Calculated properties

| compound | functional | remark | ΔE (surface-bond-breaking vs lowest-energy intact configuration) [eV] |
|---|---|---|---|
| a 6-atom Mn cluster on bare GaAs(110) | r2SCAN+rVV10 | this method missed its lab check; reactions weren't searched for, so a lower one may exist | -0.17 |
| a 4-atom Re cluster on α-cristobalite SiO2(101) with 4.9 F per nm² | r2SCAN+rVV10 | this method missed its lab check; reactions weren't searched for, so a lower one may exist | -4.55 |
| Fe_5 on F-terminated TiN(111), F filling every site of the next N layer | r2SCAN+rVV10 | an idealized termination; this method missed its lab check; reactions weren't searched for, so a lower one may exist | -1.86 |
| cluster of 4 magnesium atoms on a bare (101̄0)-oriented wurtzite ZnO substrate | r2SCAN+rVV10 | this method missed its lab check; reactions weren't searched for, so a lower one may exist | -1.16 |
| Nb_3 supported on non-terminated Ge(100) with a p(2×2) buckled-dimer structure | r2SCAN+rVV10 | this method missed its lab check; reactions weren't searched for, so a lower one may exist | 0.03 |
| a 3-atom Pt cluster on Si(111), with one CH3 on each top Si atom | r2SCAN+rVV10 | this method missed its lab check; reactions weren't searched for, so a lower one may exist | -4.90 |